DFT results

a-In-Ga-O (cation ratio In:Ga = 2:1), In atom (neighbours O at 2.03, 2.12, 2.14, 2.14, 2.48 and 2.52 Å; nearest metal Ga at 3.16 Å; 2.4 Å from the defect) at interstitial H (charge +1; as a hydroxyl; nearest metals Ga at 2.4 Å, In at 2.4 Å, Ga at 2.6 Å, Ga at 2.6 Å and In at 2.8 Å) | HSE06 ΔSCF on r²SCAN geometries (remark: not checked against measurements; a learned potential made the glass; includes a lasting rearrangement of the glass; without the cell's charged background, about 0.2 eV higher per unit of positive charge) | core-electron binding energy shift ΔCEBE of In 3d from the In mean in the defect-free film: 0.27 eV
a-InGaZnO$_{4}$ cooled at a rate of 3 × 10¹² K/s, In atom (with a share of the trapped electrons; neighbours O at 2.19, 2.24, 2.29 and 2.33 Å; H at 1.96 Å; nearest metal In at 2.93 Å; 1.81 Å from the defect) at an O vacancy holding one H (charge -1; as H on metal; the missing O was bonded to 2 In and 1 Zn; nearest metals In at 1.8 Å, In at 1.8 Å, Zn at 2.0 Å, Ga at 3.0 Å and Ga at 3.4 Å) | r²SCAN ΔSCF (remark: not checked against measurements; a learned potential made the glass; metals trap two of the electrons, and in HSE06 such forms are almost never as stable as charge +1; without the cell's charged background, about 0.2 eV higher per unit of positive charge) | core-electron binding energy shift ΔCEBE of In 3d from the In mean in the defect-free film: 0.03 eV
amorphous In-Ga-Zn oxide (In:Ga:Zn = 1:1:2), In atom (with a share of the trapped electrons; neighbours O at 2.10, 2.15, 2.19 and 2.31 Å; nearest metal In at 2.80 Å; 2.64 Å from the defect) at interstitial H (charge -1; as a hydroxyl; nearest metals Ga at 2.4 Å, In at 2.6 Å, Zn at 2.9 Å, Ga at 3.1 Å and Ga at 3.3 Å) | r²SCAN ΔSCF (remark: not checked against measurements; a learned potential made the glass; metals trap two of the electrons, and in HSE06 such forms are almost never as stable as charge +1; includes a lasting rearrangement of the glass; without the cell's charged background, about 0.2 eV higher per unit of positive charge) | core-electron binding energy shift ΔCEBE of In 3d from the In mean in the defect-free film: -0.40 eV
a-In-Ga-O (cation ratio In:Ga = 3:1), In atom (with a share of the trapped electrons; neighbours O at 2.07, 2.22, 2.23 and 2.34 Å; H at 1.70 Å; nearest metal Ga at 2.88 Å; 1.7 Å from the defect) at an O vacancy holding one H (charge -1; as H on metal; the missing O was bonded to 4 In; nearest metals Ga at 1.6 Å, In at 2.2 Å, In at 2.3 Å, In at 2.6 Å and In at 3.7 Å) | r²SCAN ΔSCF (remark: not checked against measurements; a learned potential made the glass; it may ionize in a larger cell; metals trap two of the electrons, and in HSE06 such forms are almost never as stable as charge +1; without the cell's charged background, about 0.2 eV higher per unit of positive charge) | core-electron binding energy shift ΔCEBE of In 3d from the In mean in the defect-free film: 0.25 eV
Al$_{2}$O$_{3}$ on InGaZnO$_{4}$ (both amorphous), In atom (bonded to 6 O at 2.08 to 2.42 Å; 3.3 Å from the defect's centre; 4.4 Å into the amorphous InGaZnO4 from the interface) at a Ga vacancy with added 2 H (charge -1; 2.0 Å into the amorphous InGaZnO4 from the interface) in a stack | r²SCAN ΔSCF on HSE06 geometries (remark: atoms' shifts narrowly missed their lab check; one small model of the interface; includes a wider rearrangement of the stack; a lower structure may be missing) | In 3d core-level shift relative to the same atom in the defect-free structure: -0.36 eV
a-In-Zn-O (cation ratio In:Zn = 1:3), In atom (with a share of the trapped electrons; neighbours O at 2.20, 2.28, 2.29 and 2.31 Å; nearest metal Zn at 2.73 Å; 1.7 Å from the defect) at an O vacancy holding one H (charge -1; as H on metal; the missing O was bonded to 3 In and 1 Zn; nearest metals In at 1.7 Å, Zn at 2.0 Å, Zn at 2.2 Å, Zn at 2.7 Å and Zn at 3.0 Å) | LAK ΔSCF on r²SCAN geometries (remark: not checked against measurements; a learned potential made the glass; it may ionize in a larger cell; metals trap two of the electrons, and in HSE06 such forms are almost never as stable as charge +1; without the cell's charged background, about 0.2 eV higher per unit of positive charge) | core-electron binding energy shift ΔCEBE of In 3d from the In mean in the defect-free film: -0.34 eV
amorphous InGaZnO_x (In/Ga/Zn molar ratio 2/1/1), In atom (with a share of the trapped electrons; neighbours O at 2.03, 2.10 and 2.16 Å; nearest metal Zn at 2.67 Å; 1.83 Å from the defect) at an O vacancy (charge 0; the missing O was bonded to 3 In and 1 Zn; nearest metals Zn at 1.7 Å, In at 1.8 Å, In at 2.2 Å, In at 2.6 Å and Zn at 3.5 Å) | HSE06 ΔSCF on r²SCAN geometries (remark: not checked against measurements; a learned potential made the glass) | core-electron binding energy shift ΔCEBE of In 3d from the In mean in the defect-free film: -0.39 eV
amorphous InGaZnO_x (In/Ga/Zn molar ratio 4/2/3), In atom (neighbours O at 2.09, 2.11, 2.12, 2.15 and 2.17 Å; nearest metal Zn at 3.07 Å; 3.59 Å from the defect) at interstitial H (charge +1; as a hydroxyl; nearest metals Zn at 2.3 Å, In at 2.6 Å, In at 2.6 Å, Zn at 2.6 Å and In at 3.0 Å) | LAK ΔSCF on r²SCAN geometries (remark: not checked against measurements; a learned potential made the glass; the structure isn't a minimum in HSE06; includes a lasting rearrangement of the glass; without the cell's charged background, about 0.2 eV higher per unit of positive charge) | core-electron binding energy shift ΔCEBE of In 3d from the In mean in the defect-free film: -0.15 eV